DFT results

Within r²SCAN, CaMg11Pd in C2/m is found to have a per-atom electron population of the occupied Pd(4d) states of 9.7 and a band center ε_4d − EF of occupied Pd states of -3.12 eV.

Y6Mg23Te in Fm-3m was studied in r²SCAN, where its per-atom electron population of the occupied Y(4d) states equals 2.6, its band center ε_4d − EF of occupied Y states equals -1.38 eV, its per-atom electron population of the occupied Te(5s) states equals 1.6, its band center ε_5s − EF of occupied Te states equals -12.49 eV, its per-atom electron population of the occupied Te(5p) states equals 4.5 and its band center ε_5p − EF of occupied Te states equals -4.27 eV.

Within r2SCAN+rVV10, Ca2SbS in R-3m is found to have a per-atom electron population of the occupied Sb(5s) states of 1.8, a band center ε_5s − EF of occupied Sb states of -8.72 eV, a per-atom electron population of the occupied Sb(5p) states of 4.4, a band center ε_5p − EF of occupied Sb states of -1.74 eV, a per-atom electron population of the occupied S(3p) states of 5.4 and a band center ε_3p − EF of occupied S states of -3.63 eV.

Within r²SCAN, Rb2SrP2O6 in C2/m is found to have a per-atom electron population of the occupied Rb(4p) states of 6.0, an occupied Rb 4p band centre relative to the VBM of -9.38 eV, a per-atom electron population of the occupied P(3p) states of 1.5, an occupied P 3p band centre relative to the VBM of -5.09 eV, a per-atom electron population of the occupied O(2p) states of 5.1 and an occupied O 2p band centre relative to the VBM of -2.72 eV.

Within r²SCAN, RuIr in Pmma is found to have a per-atom electron population of the occupied Ru(4d) states of 7.2, a band center ε_4d − EF of occupied Ru states of -3.53 eV, a per-atom electron population of the occupied Ir(5d) states of 7.8 and a band center ε_5d − EF of occupied Ir states of -4.16 eV.

LaNiSb2 in P4/nmm was studied in r²SCAN, where its per-atom electron population of the occupied Sb(5s) states equals 1.6, its band center ε_5s − EF of occupied Sb states equals -9.49 eV, its per-atom electron population of the occupied Sb(5p) states equals 3.5 and its band center ε_5p − EF of occupied Sb states equals -2.93 eV.

Nd2Cu2Cd in Cmmm was studied in r²SCAN, where its per-atom electron population of the occupied Nd(5d) states equals 2.5, its band center ε_5d − EF of occupied Nd states equals -1.93 eV, its per-atom electron population of the occupied Cu(3d) states equals 9.7, its band center ε_3d − EF of occupied Cu states equals -3.37 eV, its per-atom electron population of the occupied Cd(4d) states equals 9.9 and its band center ε_4d − EF of occupied Cd states equals -8.89 eV.

CaLaON in P4/mmm was studied in r²SCAN, where its per-atom electron population of the occupied La(5d) states equals 1.5, its occupied La 5d band centre relative to the VBM equals -2.61 eV, its per-atom electron population of the occupied La(4f) states equals 0.2, its occupied La 4f band centre relative to the VBM equals -1.93 eV, its per-atom electron population of the occupied O(2p) states equals 5.1 and its occupied O 2p band centre relative to the VBM equals -3.61 eV.

Sc4Nb2In3N3 in C2/c was studied in r²SCAN, where its per-atom electron population of the occupied In(5p) states equals 2.3, its band center ε_5p − EF of occupied In states equals -2.69 eV, its per-atom electron population of the occupied N(2p) states equals 4.1 and its band center ε_2p − EF of occupied N states equals -5.06 eV.

Within r2SCAN+rVV10, GaSnBrCl4 in C2/m is found to have a per-atom electron population of the occupied Ga(4s) states of 0.9, an occupied Ga 4s band centre relative to the VBM of -8.90 eV, a per-atom electron population of the occupied Ga(4p) states of 1.5, a per-atom electron population of the occupied Sn(5s) states of 1.9, an occupied Sn 5s band centre relative to the VBM of -4.48 eV and a per-atom electron population of the occupied Sn(5p) states of 1.4.

TlInHfF6 in P42nm was studied in r²SCAN, where its per-atom electron population of the occupied In(5p) states equals 0.4, its occupied In 5p band centre relative to the VBM equals -3.71 eV, its per-atom electron population of the occupied Hf(5d) states equals 1.5, its occupied Hf 5d band centre relative to the VBM equals -4.99 eV, its per-atom electron population of the occupied F(2p) states equals 5.6 and its occupied F 2p band centre relative to the VBM equals -4.05 eV.

Within r2SCAN+U, Ca3Cu2O4F2 in I4/mmm is found to have a per-atom electron population of the occupied Cu(3d) states of 9.2, an occupied Cu 3d band centre relative to the VBM of -3.88 eV, a per-atom electron population of the occupied O(2p) states of 5.3, an occupied O 2p band centre relative to the VBM of -2.83 eV, a per-atom electron population of the occupied F(2p) states of 5.8 and an occupied F 2p band centre relative to the VBM of -4.58 eV.

Within r²SCAN, LaMnInS3 in Pnma is found to have a per-atom electron population of the occupied La(5d) states of 1.7, a per-atom electron population of the occupied La(4f) states of 0.2, an occupied La 4f band centre relative to the VBM of -1.90 eV, a per-atom electron population of the occupied Mn(3d) states of 5.3, an occupied Mn 3d band centre relative to the VBM of -2.90 eV and a per-atom electron population of the occupied In(5s) states of 1.9.

La3Ni2Si3 in Cmcm was studied in r²SCAN, where its per-atom electron population of the occupied La(5d) states equals 2.2, its band center ε_5d − EF of occupied La states equals -2.29 eV, its per-atom electron population of the occupied La(4f) states equals 0.2, its band center ε_4f − EF of occupied La states equals -1.45 eV, its per-atom electron population of the occupied Ni(3d) states equals 8.9 and its band center ε_3d − EF of occupied Ni states equals -1.82 eV.

Within r²SCAN, Ti2Rh5Ir in Pbam is found to have a per-atom electron population of the occupied Ti(3d) states of 2.8, a band center ε_3d − EF of occupied Ti states of -2.41 eV, a per-atom electron population of the occupied Rh(4d) states of 8.2, a band center ε_4d − EF of occupied Rh states of -2.85 eV, a per-atom electron population of the occupied Ir(5d) states of 7.9 and a band center ε_5d − EF of occupied Ir states of -3.20 eV.

Ba2Mg12Au7 in P-6 was studied in r²SCAN, where its per-atom electron population of the occupied Ba(5p) states equals 6.0, its band center ε_5p − EF of occupied Ba states equals -13.77 eV, its per-atom electron population of the occupied Au(5d) states equals 9.8 and its band center ε_5d − EF of occupied Au states equals -5.02 eV.

Within r²SCAN, Ba2InGe in Amm2 is found to have a per-atom electron population of the occupied Ge(4s) states of 1.6, a band center ε_4s − EF of occupied Ge states of -7.69 eV, a per-atom electron population of the occupied Ge(4p) states of 3.7 and a band center ε_4p − EF of occupied Ge states of -1.43 eV.

Within r²SCAN, V2WMoC3 in Cm is found to have a per-atom electron population of the occupied V(3d) states of 3.8, a band center ε_3d − EF of occupied V states of -3.49 eV, a per-atom electron population of the occupied W(5d) states of 4.8, a band center ε_5d − EF of occupied W states of -4.18 eV, a per-atom electron population of the occupied Mo(4d) states of 5.1 and a band center ε_4d − EF of occupied Mo states of -3.86 eV.

Within r²SCAN, ZrRu5Al4 in P4/mmm is found to have a per-atom electron population of the occupied Zr(4d) states of 2.9, a band center ε_4d − EF of occupied Zr states of -2.68 eV, a per-atom electron population of the occupied Ru(4d) states of 7.5, a band center ε_4d − EF of occupied Ru states of -2.11 eV, a per-atom electron population of the occupied Al(3p) states of 2.0 and a band center ε_3p − EF of occupied Al states of -3.57 eV.

Within r2SCAN+rVV10, AuSbTe2 in R-3m is found to have a per-atom electron population of the occupied Au(5d) states of 9.7, a band center ε_5d − EF of occupied Au states of -4.39 eV, a per-atom electron population of the occupied Sb(5s) states of 1.9, a band center ε_5s − EF of occupied Sb states of -9.20 eV, a per-atom electron population of the occupied Sb(5p) states of 2.9 and a band center ε_5p − EF of occupied Sb states of -3.65 eV.

LaTi4N6 in Cmcm was studied in r²SCAN, where its per-atom electron population of the occupied La(5d) states equals 1.4, its band center ε_5d − EF of occupied La states equals -4.10 eV, its per-atom electron population of the occupied La(4f) states equals 0.3, its band center ε_4f − EF of occupied La states equals -3.11 eV, its per-atom electron population of the occupied Ti(3d) states equals 2.2 and its band center ε_3d − EF of occupied Ti states equals -4.24 eV.

Within r²SCAN, Na2Sn3F8 in P1 is found to have a per-atom electron population of the occupied Sn(5s) states of 1.7, an occupied Sn 5s band centre relative to the VBM of -3.23 eV, a per-atom electron population of the occupied Sn(5p) states of 0.9, an occupied Sn 5p band centre relative to the VBM of -3.12 eV, a per-atom electron population of the occupied F(2p) states of 5.7 and an occupied F 2p band centre relative to the VBM of -3.74 eV.

Within r²SCAN, ScMnRh2 in P4/mmm is found to have a per-atom electron population of the occupied Sc(3d) states of 1.8, a band center ε_3d − EF of occupied Sc states of -2.35 eV, a per-atom electron population of the occupied Mn(3d) states of 5.5, a band center ε_3d − EF of occupied Mn states of -2.60 eV, a per-atom electron population of the occupied Rh(4d) states of 8.5 and a band center ε_4d − EF of occupied Rh states of -2.38 eV.

Within r2SCAN+U, Cs2TlCuF6 in I4/mmm is found to have a per-atom electron population of the occupied Cs(5p) states of 5.9, an occupied Cs 5p band centre relative to the VBM of -6.98 eV, a per-atom electron population of the occupied Tl(6s) states of 1.3, an occupied Tl 6s band centre relative to the VBM of -3.95 eV, a per-atom electron population of the occupied Tl(6p) states of 0.5 and an occupied Tl 6p band centre relative to the VBM of -5.31 eV.